Crystal & Space group & System & Method & 193 nm extinction ratio as a wire-grid polarizer [dB] & Wire-grid polarizer transmittance at 193 nm [%] \\
\hline
MnCo5Ga2 & P4/mmm & - & Meep, on r2SCAN & 22.4 & 28 \\
Y6GaSi2 & Immm & - & Meep, on r2SCAN & 15.4 & 28 \\
rhombohedral AsAu4Cd10 & R3m & - & Meep, on r2SCAN & 3.0 & 16 \\
tetragonal Cu2GeMgTe4 & I-42m & gap: own, wavelength: 193, period: 100, width: 30, height: 150 & Meep, on r2SCAN+rVV10 & 20.9 & 31 \\
orthorhombic Cu2Sn7Sr3 & Cmmm & - & Meep, on r2SCAN & 9.5 & 25 \\
monoclinic Ba6O2Sn & C2/m & - & Meep, on r2SCAN+rVV10 & 3.0 & 20 \\
cubic Cr3NNb3 & Fd-3m & - & Meep, on r2SCAN & 17.1 & 33 \\
tetragonal Co3RuSc4 & P4/mmm & - & Meep, on r2SCAN & 11.9 & 29 \\
tetragonal Sc2SeSi & I41/amd & - & Meep, on r2SCAN & 23.6 & 28 \\
hexagonal Dy6Si2Tl & P-62m & - & Meep, on r2SCAN & 17.1 & 27 \\
ZrCo3Si2 & C2/m & gap: HSE06, wavelength: 193, period: 100, width: 30, height: 150 & Meep, on r2SCAN & 23.6 & 29 \\
MnPd7 & Fm-3m & - & Meep, on r2SCAN & 7.7 & 22 \\